Simulation summary

- Mn4SeTe3 [P4mm]: PBE+D3(BJ) (remark: not the ground state) net magnetic moment μ 0.76 μB per atom